How well do first-principles methods describe H6TeO6 (P21/c)?

### Density
| source | value | notes |
|---|---|---|
| experiment | 3.07 g/cm³ | monoclinic, 298 K |
| experiment | 3.158 g/cm³ | - |
| experiment | 3.05 g/cm³ | monoclinic, X-ray density |
| r2SCAN+rVV10 | 3.18 g/cm³ | calculated |

### Formation energy
| source | value | notes |
|---|---|---|
| experiment | -1298.7 kJ/mol, or -1.0354 eV/atom | formation enthalpy, 298 K |
| experiment | -1287 kJ/mol, or -1.026 eV/atom | formation enthalpy, monoclinic |
| experiment | -1299 kJ/mol, or -1.036 eV/atom | formation enthalpy, 298 K |
| r2SCAN+rVV10 | -1.067 eV/atom | calculated |